First-principles data

We ran r²SCAN+rVV10 on a surface O atom (bonded to 3 Zr, and to Hf of the adsorbate; 0.6 Å below the adsorbate-free surface's top heavy atom) beside reacted Hf(NEtMe)4 (turned into C12H33HfN4 (with H from the slab, on O and Zr)) on ZrO2(-111) (monoclinic, hydroxylated, bridging OH at 4.5 nm⁻²) (adsorbate coverage of 0.75 per nm²) (remark: other products may be lower) and found that its shortest O–Zr bond length is 2.14 angstrom, its distance from O to its farthest bonded Zr neighbor is 2.71 angstrom and its O(surface)-Hf(adsorbate) bond distance is 2.23 angstrom.